Computed values

r2SCAN on r2SCAN+rVV10 geometries run on monoclinic HfO2(001) hydroxylated to 7.6 bridged OH groups/nm², adsorbed product of the step O-H* + AlCl3 → O-AlCl2* + HCl, coverage 0.95 per nm² (remark: the product may have lower forms) finished: E_vac(with adsorbate) − E_vac(without adsorbate) = 0.86 eV
r2SCAN on r2SCAN+rVV10 geometries run on wurtzite ZnO(10-10) fluorinated to 11.9 F/nm², intact adsorbed SiMe2(NMe2)2, coverage 0.75 per nm² (remark: the surface is metastable, as it has a lower form; a bond of the surface opens) finished: E_vac(with adsorbate) − E_vac(without adsorbate) = -1.72 eV
r2SCAN on r2SCAN+rVV10 geometries run on GaN(10-10) with one NH2 on each surface Ga atom and one H on each surface N atom, reacted CO (turned into CH2NO (with NH2 from the slab, on Ga)), coverage 1.01 per nm² (remark: other products may be lower) finished: E_vac(with adsorbate) − E_vac(without adsorbate) = 0.21 eV
r2SCAN on r2SCAN+rVV10 geometries run on bare (0001)-oriented β-Si3N4 surface, intact adsorbed AlMe2(OiPr), coverage 0.67 per nm² (remark: the surface is metastable, as it has a lower form; at best metastable, as a reacted form is lower) finished: E_vac(with adsorbate) − E_vac(without adsorbate) = -1.28 eV
r2SCAN on r2SCAN+rVV10 geometries run on OH/H-terminated Ge(100)-(2×1) (one of each per dimer, all OH on the same side of the dimer row), reacted Hf(NMe2)4 (turned into C8H26HfN4O (with H2O from the slab, on Ge and O)), coverage 0.78 per nm² (remark: other products may be lower) finished: E_vac(with adsorbate) − E_vac(without adsorbate) = -0.35 eV
r2SCAN on r2SCAN+rVV10 geometries run on clean hexagonal La2O3(0001), reacted Si2Cl6 (split into Cl4Si2 (on La and O) and 2 × Cl (on La)), coverage 0.83 per nm² (remark: other products may be lower) finished: E_vac(with adsorbate) − E_vac(without adsorbate) = 1.19 eV
r2SCAN on r2SCAN+rVV10 geometries run on amorphous Al2O3 with 7.2 OH per nm², adsorbed MgCp2 (with a ligand detached from its metal), coverage 0.90 per nm² (remark: one small patch, and a learned potential made the glass; the surface is metastable, as it has a lower form; partly dissociated, with a bond stretched by over 18%; a bond of the surface opens) finished: E_vac(with adsorbate) − E_vac(without adsorbate) = 0.85 eV
r2SCAN on r2SCAN+rVV10 geometries run on Si(111), with one F on each top Si atom, intact adsorbed pyridine, coverage 0.87 per nm² (remark: an idealized termination) finished: E_vac(with adsorbate) − E_vac(without adsorbate) = -1.96 eV